Calculated properties

Within dielectric-dependent PBE0, the a-Sr0.7Sc0.3O1.15/4H-SiC interface (remark: a learned potential made the glass) is found to have a calculated insulator gap of 4.804 eV.
Within dielectric-dependent PBE0, the a-Ga2Ge2O7/4H-SiC interface (remark: a learned potential made the glass) is found to have a calculated insulator gap of 5.702 eV.
Within dielectric-dependent PBE0, the a-B2Ti2O7/GaN interface (remark: a learned potential made the glass) is found to have a calculated insulator gap of 6.172 eV.
the a-Ga0.5La0.5O1.09N0.27/4H-SiC interface was studied in dielectric-dependent PBE0 (remark: a learned potential made the glass), where its calculated insulator gap equals 4.217 eV.